First-principles data

Nb2MoNi in P4/mmm, substitutional Ta on the Nb site (Ta_Nb), 1 in 16 by HSE06 → electronic DOS in a window of about ±0.4 eV centered on the Fermi energy 0.583 states/eV per atom
Ag4BiSb in F-43m, neutral interstitial N (N_i), 24-atom cell by HSE06 → electronic DOS in a window of about ±0.4 eV centered on the Fermi energy 0.297 states/eV per atom
AlB2-type NbB2 in P6/mmm, P substituting for B, 1 in 16 by HSE12s → electronic DOS in a window of about ±0.4 eV centered on the Fermi energy 0.329 states/eV per atom
La2Rh3Ge in R-3m, As substituting for Ge, 1 in 4 by r2SCAN → electronic DOS in a window of about ±0.4 eV centered on the Fermi energy 0.509 states/eV per atom
CV2 in P-3m1, substitutional Cd on the vanadium site (Cd_V), 1 in 18 by PBEsol → electronic DOS in a window of about ±0.4 eV centered on the Fermi energy 0.612 states/eV per atom
ordered Ta0.5Nb0.5N in P3m1 by r2SCAN+SOC → electronic DOS in a window of about ±0.4 eV centered on the Fermi energy 0.183 states/eV per atom
Ti2Pd9Ge in P4/mmm, substitutional Zn on the Pd site (Zn_Pd) (site 3 of 4), 1 in 36 by HSE06 → electronic DOS in a window of about ±0.4 eV centered on the Fermi energy 0.304 states/eV per atom
SnSi3 in Pm, neutral Si vacancy (site 9 of 9), 24-atom cell by PBEsol → electronic DOS in a window of about ±0.4 eV centered on the Fermi energy 0.194 states/eV per atom